SevenNet-0 (machine-learned potential) predicts that GeSiO4 (I41md) has an enthalpy of formation of -2.12 eV per atom.